monoclinic Ag2CdSnTeS2Se (Cm, monoclinic) by DFT-PBEsol -> energy of mixing from Ag2CdSnS3Se and Ag2CdSnTe3Se in the Cm structure 13.86 meV/atom